Calculations on LiNaNb2O6 (Pmm2) with hybrid DFT (HSE06) yield a calculated minimum direct band gap of 3.334 eV.

Calculations on LaBr2Cl (Cmcm, #63) with SevenNet-l3i5 (machine-learned potential) (remark: doubtful: it relaxed to a cell whose proportions differ from the given one's by over 8%) yield a volume of 36.3 Å³ per atom.

Calculations on V2SiMoC4 (P3m1, #156) with BLYP yield a calculated band gap of 0.00 eV.

Calculations on RbY2InS4 (P-6m2) (-1% biaxial strain in the (11-20) plane) with TASK yield a calculated band gap of 2.57 eV.

With DFT-PBEsol, we obtain for IrRhHgGa (F-43m, #216) a density of states within about 0.2 eV of the Fermi energy of 0.357 states/eV per atom, an average band velocity magnitude at EF of 6.157 10⁵ m/s, a shear modulus (VRH average) of 30.97 GPa, a Young's modulus (Voigt–Reuss–Hill average) of 88.54 GPa, an elastic constant C11 of 257.1 GPa and an elastic constant C12 of 185.1 GPa.

With DD-r²SCANH, we obtain for cubic diamond (carbon) (uniaxial ε_[111] = +2.4%, ε⊥ = 0) a calculated minimum direct band gap of 6.601 eV. Experimentally, unstrained C (diamond, Fd-3m) has a smallest direct gap of 7.3 eV.

Calculations on ZrMo2SiC4 (P3m1, #156) (+0.5% equibiaxial strain in (10-10)) with PET-OMat-S (machine-learned potential) (remark: without LO-TO splitting) yield a highest Γ-point phonon frequency of 728 cm⁻¹.

With DFT-PBEsol, we obtain for BeZn3Te4 (R3m) a formation enthalpy of -0.37 eV per atom.

With rVV10, we obtain for Ir2SOCl2 (Pm, #6) a volume of 17.9 Å³ per atom.

Calculations on LiRuP2O6 (R3, #146) with DFT-PBEsol yield a ⟨dNN⟩ of 1.655 Å, a lattice constant a of 5.280 Å and an average distance from the P site to its 6 nearest neighbors of 2.335 Å.

Calculations on RuGe2 (C2/m) with HSE03 (remark: without LO-TO splitting) yield a highest Γ-point phonon frequency of 345 cm⁻¹.

Calculations on Zr3Ti3Al2Si (P-62m, #189) with DFT (r2SCAN) yield a density of states within about 0.2 eV of the Fermi energy of 1.023 states/eV per atom.